DFT results

V_O near the nitrided SiO2/polar-face 4H-SiC interface, 0.4 Å into the amorphous SiO2 from interface 1, the Si face, (0001), of 4H-SiC against nitrided SiO2, total charge 0, reaction: Si-Si + NH3 → Si-NH2 + H-Si / HISS (remark: one path at one site in one model; an end point may not be fully relaxed; may include a change elsewhere in the stack; more than one step, with one saddle converged; not checked against measurements) / energy at the top of the minimum-energy path relative to the unreacted neutral site and isolated NH3 0.86 eV